Calculated properties

According to DD-PBE0 on HSE06 geometries, a pair made of a Mg substitutional on Al and an Al vacancy in wurtzite aluminum nitride (charge -1, spin 3/2, about Cs symmetry, nucleus: N with 3 Al at 1.86 to 1.89 Å, 3.49 Å from the atom with the most spin, mean of 2 alike) has a ¹⁴N isotropic hyperfine coupling constant of 9.81 MHz, a dipolar hyperfine coupling T of ¹⁴N (A∥ = A_iso + 2T) of 11.6 MHz, a CQ(¹⁴N) of 5.08 MHz and a spin-up minus spin-down electron count in the atom's Voronoi cell of 0.759 electrons. At the hybrid DFT (HSE06) level, a pair made of a Cd substitutional on Ga and a Cd substitutional on Ga in wurtzite gallium nitride (space group P63mc) (charge -1, spin 1/2, about Cs symmetry, nucleus: N with 2 Ga at 1.89 Å and 2 Cd at 2.19 Å, with the most spin) shows a ¹⁴N isotropic hyperfine coupling constant of 21.9 MHz, a dipolar hyperfine coupling T of ¹⁴N (A∥ = A_iso + 2T) of 29.1 MHz, a CQ(¹⁴N) of 4.26 MHz, a η_EFG of 0.26, a spin-up minus spin-down electron count in the atom's Voronoi cell of 0.610 electrons and a s-orbital spin population in the atom's PAW sphere of 0.016 electrons.